DFT results

With HSE06 ΔSCF on r2SCAN+rVV10 geometries, we obtain for an F atom (bonded to 3 Hf of the surface) of reacted NF3 (split into FN (on O) and 2 × F (on Hf)) on hydroxylated monoclinic HfO2(-111), with 2.3 terminal OH and 2.3 bridging OH per nm² (coverage 0.76 per nm²) (remark: not checked against measurements; other products may be lower) a F 1s core-level shift with respect to N-bound F in gaseous NF₃ of -4.25 eV.